First-principles data

* calcium metaniobate (C2/m): MACE-MPA-0 (machine-learned potential) bulk modulus K 90 GPa
* Ca3BaGe8 (R32), under uniaxial strain of -4.5% in the [0001] direction, other dimensions fixed: r²SCAN energy relative to the unstrained structure 17.38 meV per atom, stress along the uniaxial loading direction (positive for tension) -5.211 GPa
* Zn5HgMg2Se8 (P3m1), -1.5% uniaxial strain parallel to [11-20]: DD-RSH-CAM calculated minimum direct band gap 1.982 eV
* thortveitite-type In2Ge2O7 (C2/m), +1% biaxial strain in the (001) plane: HSE06 calculated minimum direct band gap 3.799 eV [experiment: unstrained In2Ge2O7 (C2/m): band gap 4.43 eV]
* Mg3PBr3 (Pm-3m): SCAN+rVV10 harmonic average of the effective mass of holes over crystal directions 0.580 m_0
* GaIn3As4 (Amm2): PBEsol softest optical mode frequency at q = 0 (negative if unstable) 39.94 cm-1, κl,avg (300 K) 14.32 W/(m·K), directionally averaged lattice thermal conductivity at room temperature without isotope scattering 14.36 W/(m·K) [experiment: Ga0.25In0.75As (alloy, F-43m): thermal conductivity 0.08 W/(cm K) (polycrystal, 300 K)]
* NiCuRu2 (Pmm2): r²SCAN average volume per atom 12.4 Å³/atom
* Li4RbCsAsP (Pmm2): PET-MAD-S 1.6+D3(BJ) (machine-learned potential) (remark: without LO-TO splitting) highest Γ-point phonon frequency 479 cm-1
* ZrLi2Se3 (C2/m): PBEsol (remark: doubtful) static k value 29.1
* RhIr2Fe (I-4m2): HSE06 calculated bandgap energy 0.00 eV
* calcium diiodide (R-3m): r²SCAN+D3(BJ) softest optical mode frequency at q = 0 (negative if unstable) 71.14 cm-1
* Al2Ga2N3As (P3m1), ε_biax = +1% in the (0001) plane: rMS-RPBEl average DOS within approximately ±0.2 eV of the Fermi level 0.129 states/eV per atom, energy relative to the unstrained structure 2.302 meV per atom, mean biaxial stress (tension positive) 2.551 GPa
* In2Cu2TeS3 (C2): PBEsol density 5.301 g/cm³, average nearest-neighbor distance 2.371 Å, unit-cell edge length a 12.68 Å, unit-cell parameter b 5.670 Å, unit-cell edge length c 5.636 Å, angle β between the conventional lattice vectors a and c 116.2 degrees
* cubic diamond (carbon), under +3.38% shear between [001] and [110]: LDA static k value 5.8 [experiment: unstrained C (diamond, Fd-3m): static permittivity 5.87 (300 K, type I)]
* TiZnAl (P-6m2), on the lattice of TiZnGa: r²SCAN ρλ perpendicular to the c-axis 37.77 10⁻¹⁶ Ω m², ρλ figure of merit for c-axis transport 8.762 10⁻¹⁶ Ω m²
* L12 CoNi3, ε_biax = +2.4% in the (001) plane: HSE06 (remark: doubtful: the cells may be in different spin or electronic states, so their differences needn't come from the stated change) average volume per atom 11.1 Å³/atom